Calculated properties

Crystal & Space group & System & Method & Result \\
\hline
Sn₂Si₃ & Cm & - & r2SCAN & lattice constant a 13.83 angstrom; unit-cell parameter b 4.142 angstrom; unit cell dimension c 10.22 angstrom \\
MoAl5 & R-3c & substitutional Bi impurity at the Al site (next to 10 Al and 2 Mo), 2.5% Bi & r2SCAN & lattice constant a 4.933 angstrom; unit cell dimension c 26.36 angstrom; mean distance between the dopant and its 12 nearest neighbours 2.902 angstrom; atomic volume change ΔΩ/Ω_0 1.899 % \\
In₃Se₄ & R-3m & Na(In) (6-fold site), on 1 of 12 sublattice sites & r2SCAN+D3(BJ) & lattice constant a 3.985 angstrom; unit cell dimension c 38.12 angstrom; mean distance between the dopant and its 6 nearest neighbours 2.884 angstrom; atomic volume change ΔΩ/Ω_0 -0.908 % \\
Mg₂La₃Ag & P4/mmm & Au(Ag), on 1 of 4 sublattice sites & r2SCAN & lattice constant a 3.933 angstrom; unit cell dimension c 11.65 angstrom; mean distance between the dopant and its 8 nearest neighbours 3.279 angstrom; atomic volume change ΔΩ/Ω_0 -0.383 % \\
CdInSbSe & R3m & Ga(Cd), on 1 of 7 sublattice sites & r2SCAN & lattice constant a 4.516 angstrom; unit cell dimension c 21.82 angstrom; mean distance between the dopant and its 4 nearest neighbours 2.645 angstrom; atomic volume change ΔΩ/Ω_0 -0.160 % \\
InF₃ & R-3c & Mg(In), 1-in-8 doping, with -1.5% equibiaxial strain parallel to (0001) & PBEsol & lattice constant a 5.265 angstrom; unit cell dimension c 14.62 angstrom; mean distance between the dopant and its 6 nearest neighbours 1.987 angstrom; atomic volume change ΔΩ/Ω_0 -0.361 % \\
Cd₂Zn₂SSe₃ & P3m1 & - & r2SCAN & lattice constant a 4.111 angstrom; unit cell dimension c 13.59 angstrom \\
SrTa₄O₁₁ & P6₃22 & Nb(Ta) (site 2 of 2), on 1 of 8 sublattice sites & HSE06 & lattice constant a 6.278 angstrom; unit cell dimension c 12.32 angstrom; mean distance between the dopant and its 6 nearest neighbours 1.988 angstrom; atomic volume change ΔΩ/Ω_0 0.051 % \\
Sn₂Ge₂SSe₇ & P3m1 & - & r2SCAN+D3(BJ) & lattice constant a 3.692 angstrom; unit cell dimension c 24.50 angstrom \\
CsCl-type CsAu & Pm-3m & Cu substituting for Au, 1 in 16 & r2SCAN & lattice constant a 4.280 angstrom; mean distance between the dopant and its 8 nearest neighbours 3.723 angstrom; atomic volume change ΔΩ/Ω_0 0.068 % \\
Mo₃VS₆Se₂ & P-6m2 & Sb(S) (site 2 of 3), on 1 of 18 sublattice sites & rVV10 & lattice constant a 3.260 angstrom; unit cell dimension c 25.32 angstrom; mean distance between the dopant and its 3 nearest neighbours 2.815 angstrom; atomic volume change ΔΩ/Ω_0 1.660 % \\
β-MoSi2 & P6222 & Ge substituting for Mo, 1 in 9 & r2SCAN & lattice constant a 4.633 angstrom; unit cell dimension c 6.565 angstrom; atomic volume change ΔΩ/Ω_0 2.065 % \\
RbTl₂F₇ & Cmmm & - & HSE06 & lattice constant a 6.889 angstrom; unit-cell parameter b 11.37 angstrom; unit cell dimension c 4.343 angstrom; density 6.126 g cm⁻³; average nearest-neighbor distance ⟨d_NN⟩ 2.276 angstrom; smallest interatomic separation 2.178 angstrom \\
Y₃GaO & Cmcm & Cd(Ga), on 1 of 6 sublattice sites & r2SCAN & lattice constant a 3.683 angstrom; unit-cell parameter b 12.32 angstrom; unit cell dimension c 9.422 angstrom; mean distance between the dopant and its 8 nearest neighbours 3.121 angstrom; atomic volume change ΔΩ/Ω_0 0.971 % \\
ringwoodite (Mg₂SiO₄) & - & Zn(Mg), on 1 of 16 sublattice sites & r2SCAN & lattice constant a 8.067 angstrom; mean distance between the dopant and its 6 nearest neighbours 2.090 angstrom; atomic volume change ΔΩ/Ω_0 0.199 % \\
Al₂C & P6₃/mmc & - & r2SCAN & lattice constant a 3.121 angstrom; unit cell dimension c 9.332 angstrom; density 2.783 g cm⁻³; average nearest-neighbor distance ⟨d_NN⟩ 2.072 angstrom; smallest interatomic separation 2.072 angstrom \\